Simulation summary

Q: What does HSE06 give for Si₂CSn [Fmm2, no. 42] (+3.6% biaxial strain in the (001) plane, other dimensions held)?
A: The computed band gap Eg is 0.29 eV.

Q: What does M06-SX give for ZrSn₂S₃Se₃ [P3m1, no. 156]?
A: The computed band gap Eg is 1.06 eV.

Q: What does mBEEF give for CaLa₂Pd₃ [P4/mmm, no. 123]?
A: The computed band gap Eg is 0.00 eV.

Q: What does LDA give for Ca2MgRh2 [Immm] (remark: doubtful: it includes the strain energy of another functional's geometry)?
A: The formation energy is -0.41 eV/atom.